PBEsol predicts that the step running along the [1-10] direction on the (110) facet of tungsten disilicide (C11b structure, unreconstructed, one layer high, from the vicinal (3 3 -2) surface with terraces 11.7 Å wide, third lowest-energy edge termination in PBEsol at midway chemical potentials, whose least coordinated atom is W with 5 neighbours, with 1 fewer Si atom per period than the crystal and its terraces would have, for the Si atom with 9 neighbours within 3.13 Å) has an outward displacement from the bulk position normal to the vicinal surface of 0.12 Å and an average change from bulk in the lengths of bonds to neighboring atoms of 0.6 %.